compound; case; functional; remark; result
gaseous MoF6; -; PBE0-D3(BJ); -; "μ 0.00 D; HOMO eigenvalue -12.72 eV; calculated energy difference between the LUMO and the HOMO 7.16 eV; ZPE correction to the electronic energy 38.1 kJ mol⁻¹; standard-state entropy at 298 K 349 J/(mol K); harmonic wavenumber of the most intense infrared absorption 747 cm-1"
an isolated pair of neutral Fe and Zr atoms; lowest electronic state found, positive if the Zr end is positive; scalar-relativistic r2SCAN; -; "dipole moment μ at an interatomic distance of 0.6 Å 0.69 D; dipole moment μ at an interatomic distance of 0.7 Å -0.10 D; dipole moment μ at an interatomic distance of 0.8 Å 0.43 D; dipole moment μ at an interatomic distance of 0.9 Å 1.13 D; dipole moment μ at an interatomic distance of 1 Å 1.46 D; dipole moment μ at an interatomic distance of 1.1 Å 1.59 D"
an isolated pair of neutral Zn and W atoms; lowest electronic state found, positive if the W end is positive; scalar-relativistic r2SCAN; -; "dipole moment μ at an interatomic distance of 1.4 Å 2.46 D; dipole moment μ at an interatomic distance of 1.5 Å 2.20 D; dipole moment μ at an interatomic distance of 1.6 Å 1.88 D; dipole moment μ at an interatomic distance of 1.8 Å 0.72 D; dipole moment μ at an interatomic distance of 2 Å 0.78 D; dipole moment μ at an interatomic distance of 2.2 Å 0.72 D"
gaseous Ru(allyl); name: (allyl)ruthenium; ωB97M-V without VV10//ωB97X-D3(BJ); -; molecular dipole moment 2.23 D
gaseous AlH(SiF2CH3)(CH3); -; ωB97X-D3(BJ); -; molecular dipole moment 1.86 D
gaseous CH2CCH2; -; PBE0-D3(BJ); -; "permanent dipole moment 0.00 D; energy of the highest occupied molecular orbital (HOMO) -7.74 eV; calculated ε_LUMO − ε_HOMO 7.66 eV; zero-point correction 144.9 kJ mol⁻¹; Sm° (T = 298 K) 242 J/(mol K)"
an isolated pair of neutral Al and Tc atoms; lowest electronic state found, positive if the Tc end is positive; scalar-relativistic r2SCAN; -; "dipole moment μ at an interatomic distance of 1.1 Å 0.88 D; dipole moment μ at an interatomic distance of 1.2 Å 2.58 D; dipole moment μ at an interatomic distance of 1.3 Å 2.09 D; dipole moment μ at an interatomic distance of 1.4 Å 1.63 D; dipole moment μ at an interatomic distance of 1.5 Å -0.23 D; dipole moment μ at an interatomic distance of 1.6 Å 0.01 D"
an isolated pair of neutral Zn and Hf atoms; lowest electronic state found, positive if the Hf end is positive; scalar-relativistic r2SCAN; -; "dipole moment μ at an interatomic distance of 0.35 Å -1.31 D; dipole moment μ at an interatomic distance of 0.4 Å 2.47 D; dipole moment μ at an interatomic distance of 0.45 Å 1.79 D; dipole moment μ at an interatomic distance of 0.5 Å 1.50 D; dipole moment μ at an interatomic distance of 0.6 Å 3.60 D; dipole moment μ at an interatomic distance of 0.7 Å 4.46 D"
isolated system of one neutral chromium atom and one neutral osmium atom; lowest electronic state found, positive if the Os end is positive; scalar-relativistic r2SCAN; -; "dipole moment μ at an interatomic distance of 0.3 Å 0.02 D; dipole moment μ at an interatomic distance of 0.35 Å 0.78 D; dipole moment μ at an interatomic distance of 0.4 Å -2.20 D; dipole moment μ at an interatomic distance of 0.45 Å 0.74 D; dipole moment μ at an interatomic distance of 0.5 Å -1.32 D; dipole moment μ at an interatomic distance of 0.6 Å -0.33 D"
isolated system of one neutral helium atom and one neutral indium atom; lowest electronic state found, positive if the In end is positive; scalar-relativistic r2SCAN; -; "dipole moment μ at an interatomic distance of 2.2 Å -0.72 D; dipole moment μ at an interatomic distance of 2.4 Å -0.49 D; dipole moment μ at an interatomic distance of 2.6 Å -0.33 D; dipole moment μ at an interatomic distance of 2.8 Å -0.22 D"
gaseous BH2N(CH3)2; -; ωB97X-D3(BJ); -; molecular dipole moment 2.03 D
gaseous Hf(MeCp)2Me; name: methylbis(methylcyclopentadienyl)hafnium; ωB97M-V without VV10//ωB97X-D3(BJ); -; molecular dipole moment 1.20 D
gaseous GeH2(py); py: pyridine; PBE0-D3(BJ); -; "μ 6.48 D; HOMO eigenvalue -5.44 eV; calculated energy difference between the LUMO and the HOMO 3.48 eV; ZPE correction to the electronic energy 274.9 kJ mol⁻¹; standard-state entropy at 298 K 365 J/(mol K); harmonic wavenumber of the most intense infrared absorption 1860 cm-1"
gaseous [Cd(NH2)2]2; -; PBE0-D3(BJ); -; "μ 0.14 D; HOMO eigenvalue -6.20 eV; calculated energy difference between the LUMO and the HOMO 5.01 eV; ZPE correction to the electronic energy 266.8 kJ mol⁻¹; standard-state entropy at 298 K 446 J/(mol K); harmonic wavenumber of the most intense infrared absorption 479 cm-1"
isolated system of one neutral fluorine atom and one neutral iodine atom; lowest electronic state found, positive if the I end is positive; scalar-relativistic r2SCAN; -; "dipole moment μ at an interatomic distance of 0.2 Å 3.91 D; dipole moment μ at an interatomic distance of 0.25 Å 3.28 D; dipole moment μ at an interatomic distance of 0.3 Å 4.42 D; dipole moment μ at an interatomic distance of 0.35 Å 2.79 D; dipole moment μ at an interatomic distance of 0.4 Å 2.37 D; dipole moment μ at an interatomic distance of 0.45 Å 2.63 D"
isolated system of one neutral tellurium atom and one neutral bismuth atom; lowest electronic state found, positive if the Bi end is positive; scalar-relativistic r2SCAN; -; "dipole moment μ at an interatomic distance of 0.9 Å -0.58 D; dipole moment μ at an interatomic distance of 1 Å -0.26 D; dipole moment μ at an interatomic distance of 1.1 Å -0.56 D; dipole moment μ at an interatomic distance of 1.2 Å -0.57 D; dipole moment μ at an interatomic distance of 1.3 Å -0.54 D; dipole moment μ at an interatomic distance of 1.4 Å -0.52 D"
an isolated pair of neutral Ga and Pd atoms; lowest electronic state found, positive if the Pd end is positive; scalar-relativistic r2SCAN; -; "dipole moment μ at an interatomic distance of 0.7 Å -1.89 D; dipole moment μ at an interatomic distance of 0.8 Å -1.75 D; dipole moment μ at an interatomic distance of 0.9 Å -0.46 D; dipole moment μ at an interatomic distance of 1 Å 0.17 D; dipole moment μ at an interatomic distance of 1.1 Å -1.77 D; dipole moment μ at an interatomic distance of 1.2 Å -1.39 D"
isolated system of one neutral calcium atom and one neutral iridium atom; lowest electronic state found, positive if the Ir end is positive; scalar-relativistic r2SCAN; -; "dipole moment μ at an interatomic distance of 0.3 Å 3.18 D; dipole moment μ at an interatomic distance of 0.35 Å 3.14 D; dipole moment μ at an interatomic distance of 0.4 Å 2.40 D; dipole moment μ at an interatomic distance of 0.45 Å 0.46 D; dipole moment μ at an interatomic distance of 0.5 Å -0.69 D; dipole moment μ at an interatomic distance of 0.6 Å -1.16 D"
gaseous Ru(MeCp)(NH2); name: amido(methylcyclopentadienyl)ruthenium; ωB97M-V without VV10//ωB97X-D3(BJ); -; molecular dipole moment 0.07 D
gaseous BiBr3; from the crystal with space group P21/c, 4 formula units per primitive cell; rev-vdW-DF2; the crystal's bond lengths may be wrong, to judge by measurements; "molecular dipole moment 3.19 D; smallest harmonic vibrational wavenumber ν̃_min 60 cm-1; ⟨Bi–Br⟩ 2.610 Å"
isolated system of one neutral hydrogen atom and one neutral krypton atom; lowest electronic state found, positive if the Kr end is positive; scalar-relativistic r2SCAN; -; "dipole moment μ at an interatomic distance of 1.2 Å 1.32 D; dipole moment μ at an interatomic distance of 1.3 Å 1.41 D; dipole moment μ at an interatomic distance of 1.4 Å 1.43 D; dipole moment μ at an interatomic distance of 1.5 Å 1.39 D; dipole moment μ at an interatomic distance of 1.6 Å 1.31 D; dipole moment μ at an interatomic distance of 1.8 Å 1.08 D"
gaseous HfCl4(OH2); -; PBE0-D3(BJ); -; "μ 4.49 D; HOMO eigenvalue -9.04 eV; calculated energy difference between the LUMO and the HOMO 7.16 eV; ZPE correction to the electronic energy 78.3 kJ mol⁻¹; standard-state entropy at 298 K 436 J/(mol K); harmonic wavenumber of the most intense infrared absorption 422 cm-1"
gaseous SbH2(SH); name: dihydrido(sulfanyl)antimony; ωB97M-V without VV10//ωB97X-D3(BJ); -; molecular dipole moment 1.50 D
gaseous Ga(dmae)3; dmae: 2-dimethylaminoethoxo; PBE0-D3(BJ); -; "μ 0.89 D; HOMO eigenvalue -6.10 eV; calculated energy difference between the LUMO and the HOMO 5.90 eV; ZPE correction to the electronic energy 1144.4 kJ mol⁻¹; standard-state entropy at 298 K 659 J/(mol K); harmonic wavenumber of the most intense infrared absorption 1157 cm-1"